Computed values

| formula | symmetry | system | method | remark | result |
|---|---|---|---|---|---|
| Ti2TaMoGeSi | Pm | under +3.6% shear between [001] and [010] | vdW-DF-cx | - | density of states within about 0.4 eV of the Fermi energy 0.700 states/eV per atom |
| ZrMnPt2 | Pmmm | +1% biaxial strain in the (001) plane | PBEsol | not the ground state | density of states within about 0.4 eV of the Fermi energy 0.853 states/eV per atom; largest on-site spin moment 2.790 μB; ΔE vs. the undeformed cell 2.336 meV/atom; average in-plane normal stress (+ tensile, − compressive) 2.339 GPa |
| LaNiSb | P63/mmc | - | BEEF-vdW | - | density of states within about 0.4 eV of the Fermi energy 0.563 states/eV per atom |
| Fe5Sn2Si | Cmmm | - | BEEF-vdW | not the ground state; doubtful: the average over energy may be far from the value at the Fermi level itself, and can even change the other way | density of states within about 0.4 eV of the Fermi energy 0.977 states/eV per atom |
| CaCu2O3 | Pmmn | +3% [100] uniaxial strain, lateral dimensions fixed | SG4 | - | density of states within about 0.4 eV of the Fermi energy 0.300 states/eV per atom; ΔE vs. the undeformed cell 6.425 meV/atom; uniaxial stress σ (positive in tension) 5.797 GPa |
| Li7Mg5Ni4Ag2 | Cm | (001) biaxial strain, ε = +1% | PBEsol | - | density of states within about 0.4 eV of the Fermi energy 0.419 states/eV per atom; ΔE vs. the undeformed cell 1.000 meV/atom; average in-plane normal stress (+ tensile, − compressive) 1.065 GPa |
| SrNiPdInSi | Pma2 | - | AM05 | - | density of states within about 0.4 eV of the Fermi energy 0.585 states/eV per atom |
| Pd8Ga2Bi | C2/m | - | PBEsol | - | density of states within about 0.4 eV of the Fermi energy 0.450 states/eV per atom |
| Ti2NbMoSe8 | Cm | biaxially strained by +1.5% in the (100) plane, cell otherwise fixed | rVV10 | - | density of states within about 0.4 eV of the Fermi energy 0.617 states/eV per atom; spin polarization ratio near the Fermi energy 10.83 %; largest on-site spin moment 0.444 μB; ΔE vs. the undeformed cell 4.954 meV/atom; average in-plane normal stress (+ tensile, − compressive) 2.313 GPa |
| PdAg3Au3In5 | P3m1 | - | N12 | - | density of states within about 0.4 eV of the Fermi energy 0.382 states/eV per atom |
| Sc5Hf3N8 | R-3m | - | r²SCAN | - | density of states within about 0.4 eV of the Fermi energy 0.198 states/eV per atom |
| Sr2CaIrS6 | P21/c | - | PBEsol | - | density of states within about 0.4 eV of the Fermi energy 0.623 states/eV per atom; arithmetic mean of the Voigt and Reuss shear moduli 24.12 GPa; VRH-averaged elastic modulus E 63.28 GPa; VRH Poisson's ratio 0.312; aggregate compressional wave velocity V_P 4.392 km/s; polycrystalline transverse sound velocity 2.297 km/s |
| As10Te3 | R-3m | under 6 GPa | LDA | doubtful | density of states within about 0.4 eV of the Fermi energy 0.222 states/eV per atom |
| MnPd11 | Immm | nonmagnetic calculation | mBEEF | - | density of states within about 0.4 eV of the Fermi energy 1.519 states/eV per atom |
| CrPt12 | Im-3 | - | HSE06 | not the ground state | density of states within about 0.4 eV of the Fermi energy 0.925 states/eV per atom; spin polarization ratio near the Fermi energy 18.79 %; largest on-site spin moment 2.895 μB |
| PbCoS2 | P4/nmm | nonmagnetic calculation | r²SCAN | - | density of states within about 0.4 eV of the Fermi energy 0.561 states/eV per atom |